Calculated properties

## CaLaRh4Sn2 (P-6m2)
r²SCAN results
Vzz at the Ca nucleus: -2.84 ×10²¹ V/m²
electric field gradient asymmetry η at the calcium nucleus: 0.00
size of the Ca NMR quadrupolar coupling CQ: 2.80 MHz
Ca NQR frequency ν_NQR (highest line): 0.601 MHz
Vzz at the La nucleus: -12.3 ×10²¹ V/m²
electric field gradient asymmetry η at the lanthanum nucleus: 0.00

## NaBeH3 (P21/c)
r²SCAN results
Vzz at the Na nucleus: 0.63 ×10²¹ V/m²
electric field gradient asymmetry η at the sodium nucleus: 0.26
size of the Na NMR quadrupolar coupling CQ: 1.58 MHz
Na NQR frequency ν_NQR (highest line): 0.801 MHz
Vzz at the Be nucleus: 0.64 ×10²¹ V/m²
electric field gradient asymmetry η at the beryllium nucleus: 0.54

## C21H10BrClMnNO4 (P-1)
r2SCAN+rVV10 results
Vzz at the N nucleus: -5.42 ×10²¹ V/m²
electric field gradient asymmetry η at the nitrogen nucleus: 0.11
size of the N NMR quadrupolar coupling CQ: 2.68 MHz
N NQR frequency ν_NQR (highest line): 2.08 MHz
Vzz at the Mn nucleus: 3.23 ×10²¹ V/m²
electric field gradient asymmetry η at the manganese nucleus: 0.97

## MoPt2Ge2Si (Pmc2_1)
r²SCAN results
Vzz at the Mo nucleus: -2.63 ×10²¹ V/m²
electric field gradient asymmetry η at the molybdenum nucleus: 0.73
size of the Mo NMR quadrupolar coupling CQ: 1.40 MHz
Mo NQR frequency ν_NQR (highest line): 0.388 MHz
Vzz at the Si nucleus: -3.63 ×10²¹ V/m²
electric field gradient asymmetry η at the silicon nucleus: 0.73

## potassium sodium vanadium fluoride (K2NaVF6) (R-3m)
r2SCAN+U results
Vzz at the K nucleus: 0.147 ×10²¹ V/m²
electric field gradient asymmetry η at the potassium nucleus: 0.00
size of the K NMR quadrupolar coupling CQ: 0.214 MHz
K NQR frequency ν_NQR (highest line): 0.107 MHz
Vzz at the Na nucleus: -0.033 ×10²¹ V/m²
electric field gradient asymmetry η at the sodium nucleus: 0.00

## intermetallic MnFeZnGa (I-4m2)
r²SCAN results
Vzz at the Mn nucleus: 4.80 ×10²¹ V/m²
electric field gradient asymmetry η at the manganese nucleus: 0.00
size of the Mn NMR quadrupolar coupling CQ: 38.3 MHz
Mn NQR frequency ν_NQR (highest line): 11.5 MHz
Vzz at the Fe nucleus: 1.40 ×10²¹ V/m²
electric field gradient asymmetry η at the iron nucleus: 0.00

## potassium silver tin chloride (K3Ag2SnCl9) (P-3m1)
r2SCAN+rVV10 results
Vzz at the Ag nucleus: 1.37 ×10²¹ V/m²
electric field gradient asymmetry η at the silver nucleus: 0.00
Vzz at the Sn nucleus: -0.16 ×10²¹ V/m²
electric field gradient asymmetry η at the tin nucleus: 0.00

## LaPd2GeSi (I4mm)
r²SCAN results
Vzz at the La nucleus: -0.18 ×10²¹ V/m²
electric field gradient asymmetry η at the lanthanum nucleus: 0.00
size of the La NMR quadrupolar coupling CQ: 0.882 MHz
La NQR frequency ν_NQR (highest line): 0.189 MHz
Vzz at the Pd nucleus: 2.06 ×10²¹ V/m²
electric field gradient asymmetry η at the palladium nucleus: 0.10